Calculated properties

- Si: silicon with 3 Si removed, in charge state −2, structure d2e148: r²SCAN energy from the start -1.82 eV